Simulation summary

formula, symmetry, case, theory, remark, hole effective mass (harmonic mean over directions) [m₀]
strontium pyrotantalate, Cmc2_1, -0.75% uniaxial strain along [010], DFT-r2SCAN, doubtful, 1.967